Computed values

hexagonal GeO2, Hf substituting for Ge complexed with Hf substituting for Ge, charge +1, spin 1/2, about C1 symmetry, nucleus: Ge with 4 O at 1.73 to 1.74 Å, 3.36 Å from the atom with the most spin by hybrid DFT (HSE06) (remark: a lower, rearranged state exists; the sign means little, as η is near 1) → C_Q(⁷³Ge) -16.5 MHz, asymmetry parameter of the electric-field-gradient (EFG) tensor 0.99